DFT results

Q: What does GGA-PBEsol give for orthorhombic CuFe₂S₃ (space group Pnma, #62) (remark: doubtful: the run may have ended in a false, metastable or unconverged electronic or spin state)?
A: The DOS within ~0.4 eV of E_F is 0.692 states/eV per atom.

Q: What does rVV10 give for the N_S defect (site 6 of 7) in monoclinic Ta₃WS₇Se (space group Cm, #8) (1 in every 21 substituted)?
A: The DOS within ~0.4 eV of E_F is 0.499 states/eV per atom.

Q: What does GGA-PBEsol give for the Ca_Sr defect in cubic Sr₂HfAlO₆ (space group Fm3̄m, #225) (1 in every 8 substituted)?
A: The DOS within ~0.4 eV of E_F is 0.509 states/eV per atom.

Q: What does r²SCAN-L give for the V_Po (q = 0) defect in NiAs-type nickel polonide (32-atom simulation cell)?
A: The DOS within ~0.4 eV of E_F is 0.700 states/eV per atom.

Q: What does r²SCAN give for the V_Mo (q = 0) defect (site 2 of 2) in hexagonal Mo₂Ir₃Rh₃ (space group P6̄m2, #187) (24-atom simulation cell)?
A: The DOS within ~0.4 eV of E_F is 0.672 states/eV per atom.

Q: What does HISS give for Rh6Al2B (space group Fm-3m)?
A: The DOS within ~0.4 eV of E_F is 0.389 states/eV per atom.

Task: estimate the GGA-PBEsol result for monoclinic Au₅Sn (space group C2/m, #12).
Answer: DOS within ~0.4 eV of E_F 0.287 states/eV per atom

Task: estimate the HSE result for Hf3ZrTi2N6 (space group P1).
Answer: DOS within ~0.4 eV of E_F 0.297 states/eV per atom

Task: estimate the r²SCAN+D3(BJ) result for the V_Mo (q = 0) defect in hexagonal TaMoS₄ (space group P6̄m2, #187) (24-atom simulation cell).
Answer: DOS within ~0.4 eV of E_F 0.653 states/eV per atom

Q: What does GGA-PBEsol give for triclinic FeCo₄Ni₇ (space group P1̄, #2)?
A: The DOS within ~0.4 eV of E_F is 1.102 states/eV per atom, the spin polarisation in the vicinity of the Fermi level is -61.45 %, the G_H is 114.8 GPa, the E_VRH is 295.7 GPa, the highest spin moment of any atom is 2.689 μ_B and the isotropic Poisson ratio (VRH) is 0.287.

Q: What does HSE give for the V_Ir (q = 0) defect (site 3 of 3) in monoclinic Ir₃Rh (space group C2/m, #12) (32-atom simulation cell)?
A: The DOS within ~0.4 eV of E_F is 0.793 states/eV per atom.

Task: estimate the GGA-PBEsol result for tetragonal In₄Ga₃AlSe₈ (space group P4̄2m, #111).
Answer: DOS within ~0.4 eV of E_F 0.122 states/eV per atom

Q: What does HSE give for Cr substituting for Fe (site 3 of 6) in Fe6Co2Pd3Ni (space group P4mm) (16.7% Cr)?
A: The DOS within ~0.4 eV of E_F is 0.396 states/eV per atom, the spin polarisation in the vicinity of the Fermi level is -23.72 %, the M_tot per cell is 23.39 μ_B and the highest spin moment of any atom is 3.414 μ_B.

Task: estimate the GGA-PBEsol result for the V_Mo (q = 0) defect (14-fold site) in hexagonal Mo₄Cr₃ (space group P6/mmm, #191) (28-atom simulation cell).
Answer: DOS within ~0.4 eV of E_F 1.008 states/eV per atom

Task: estimate the AM05 result for BaLaAu2Zn2 (space group P-3m1).
Answer: DOS within ~0.4 eV of E_F 0.688 states/eV per atom

Q: What does OFR2 give for a neutral Ir interstitial in Mg2IrSi2 (space group P4/mbm) (40-atom cell)?
A: The DOS within ~0.4 eV of E_F is 0.215 states/eV per atom.